DFT results

Q: What does PBEsol give for the band of the rock of CH3 bonded to C (mixed with the C-C stretch of CH3 bonded to C; symmetric N-C stretch of CH2 bonded to C and N; the 3rd highest in wavenumber of 7 such; one mode per cell) at the reacting site after the step O-H* + Hf(NEt2)4 → O-Hf(NEt2)3* + HNEt2 on α-cristobalite SiO2(101) slab bearing 4.9 single silanols (≡Si-OH) per square nanometer of surface (1.6 nm² cell) (remark: not checked against measurements; the product may have lower forms; rough, from few k-points)?
A: The infrared intensity (per cell, summed over both in-plane directions) is 45 km/mol.

Q: What does PBEsol give for the band of the symmetric Si-O stretch of O bonded to Ga and Si (mixed with the Ga-O stretch of O bonded to Ga and Si; one mode per cell) at the reacting site after the step O-H* + O-Si(SiCl3)Cl2* → (O)2Si(SiCl3)Cl* + HCl (earlier: Si2Cl6 binds at O-H and loses Cl as HCl; SiCl3 = trichlorosilyl) on amorphous InGaZnO4 surface carrying 6.9 × 10¹⁴ OH/cm² (1.2 nm² cell) (remark: not checked against measurements; one small patch, and a learned potential made the glass; another conformer than in r2SCAN+rVV10; a dipole slope is far from the other methods'; the product may have lower forms)?
A: The infrared intensity (per cell, field normal to the surface) is 150 km/mol.

Task: estimate the PBEsol result for the band of the C-H stretch of CH bonded to two C and Rh (the lower in wavenumber of 2 such; one mode per cell) at the reacting site after the step RuCp2 → Ru(C5H5)* + C5H5* on pristine Rh(111) (1.0 nm² cell) (remark: not checked against measurements; the product may have lower forms).
Answer: infrared intensity (per cell, field normal to the surface) 0.1 km/mol

Q: What does PBEsol give for the band of the symmetric Hf-Cl stretch of Cl bonded to Hf (mixed with the motion of the slab's own bonds; one mode per cell) at the reacting site after the step O-H* + O-HfCl3* → (O)2HfCl2* + HCl (earlier: HfCl4 binds at O-H and loses Cl as HCl) on silicon (100)-(2×1) surface with one OH group and one hydrogen atom per dimer and the groups lined up on one side of the row (1.2 nm² cell) (remark: not checked against measurements; the product may have lower forms; less sure, as it couples to atoms that were held; rough, from few k-points)?
A: The infrared intensity (per cell, summed over both in-plane directions) is 53 km/mol.

Task: estimate the rev-vdW-DF2 result for the band of the antisymmetric Si-N stretch of NH bonded to two Si (one mode per cell) at the reacting site after the step Ru(dmbd)(CO)3 → Ru(dmbd)(CO)2* + CO (dmbd = 2,3-dimethylbutadiene) on β-Si3N4(0001) with surface densities of 6.0 nm⁻² for NH2 and 6.0 nm⁻² for NH (1.5 nm² cell) (remark: not checked against measurements; the product may have lower forms).
Answer: infrared intensity (per cell, field normal to the surface) 0.1 km/mol

Q: What does r²SCAN+rVV10 give for the band of the antisymmetric Ru-C stretch of CH bonded to two C and Ru (mixed with the skeletal bend at CH bonded to two C and Ru; 2 modes per cell) at the reacting site after the step RuCp2 → Ru(C5H5)* + C5H5* on bare Ir(111) (1.0 nm² cell) (remark: not checked against measurements; the product may have lower forms)?
A: The infrared intensity (per cell, field normal to the surface) is 0.0 km/mol.

Task: estimate the PBEsol result for the band of the Mo-N stretch of N bonded to two C and two Mo (mixed with the skeletal bend at N bonded to two C and two Mo; one mode per cell) at the reacting site after the step NMe2* → MeN=CH2* + H* (earlier: NMe2 is adsorbed alone) on pristine Mo(110) (1.1 nm² cell) (remark: not checked against measurements; the product may have lower forms).
Answer: infrared intensity (per cell, field normal to the surface) 0.0 km/mol

Q: What does rev-vdW-DF2 give for the band of the symmetric N-C stretch of CH3 bonded to N (3 modes per cell) at the reacting site after the step O-H* + Hf(NMe2)4 → O-Hf(NMe2)3* + HNMe2 on Si0.5Ge0.5(100) with each dimer bearing OH at its Si end and H at its Ge end, on alternating sides from dimer to dimer along the row (1.2 nm² cell) (remark: not checked against measurements; one random arrangement of the alloy; the product may have lower forms)?
A: The infrared intensity (per cell, field normal to the surface) is 140 km/mol.

Task: estimate the rev-vdW-DF2 result for the band of the bend of CH bonded to two C (the 3rd highest in wavenumber of 9 such; 2 modes per cell) at the reacting site after the step O-H* + SiPh(OMe)3 → O-SiPh(OMe)2* + MeOH on hydroxylated α-Al2O3(0001) with a bridging OH density of 15.3 nm⁻² (1.4 nm² cell) (remark: not checked against measurements; the product may have lower forms).
Answer: infrared intensity (per cell, field normal to the surface) 1.1 km/mol

Task: estimate the r²SCAN+rVV10 result for the band of the O-H stretch of OH bonded to Hf (one mode per cell) at the reacting site before the step O-H* + AlEt3 → O-AlEt2* + C2H6 on hydroxylated monoclinic HfO2(-111), with 2.3 terminal OH and 2.3 bridging OH per nm² (1.3 nm² cell) (remark: not checked against measurements).
Answer: infrared intensity (per cell, field normal to the surface) 12 km/mol

Q: What does r²SCAN+rVV10 give for the band of the torsion of CH3 bonded to N (4 modes per cell) at the reacting site after the step Hf(NEtMe)4 → Hf(NEtMe)3* + NEtMe* on pristine Ge(100) in the p(2×2) asymmetric-dimer structure (1.3 nm² cell) (remark: not checked against measurements; the product may have lower forms)?
A: The infrared intensity (per cell, field normal to the surface) is 1.8 km/mol.

Q: What does rev-vdW-DF2 give for the band of the symmetric Ru-Si stretch of SiH bonded to three Ru (mixed with the wag of H bonded to Ru and Si; one mode per cell) at the reacting site before the step Cl* + SiH3* → SiH3Cl (earlier: SiH3Cl dissociates at its bond to Cl) on pristine Ru(0001) (1.0 nm² cell) (remark: not checked against measurements)?
A: The infrared intensity (per cell, field normal to the surface) is 1.8 km/mol.

Task: estimate the PBEsol result for the band of the torsion of CH3 bonded to Si (one mode per cell) at the reacting site after the step SiMe3(NMe2) → SiMe3* + NMe2* on bare GaN(10-10) (1.0 nm² cell) (remark: not checked against measurements; the product may have lower forms; rough, from few k-points).
Answer: infrared intensity (per cell, summed over both in-plane directions) 0.1 km/mol

Task: estimate the r²SCAN+rVV10 result for the band of the Si-Si stretch of SiH3 bonded to Si (mixed with the motion of the slab's own bonds; one mode per cell) at the reacting site after the step Si2H6(g) → Si2H5* + H* (at the two atoms of one dimer (bare Si and bare Si)) on clean Si0.25Ge0.75(001)-2×1 (2.5 nm² cell) (remark: not checked against measurements; the product may have lower forms).
Answer: infrared intensity (per cell, field normal to the surface) 0.1 km/mol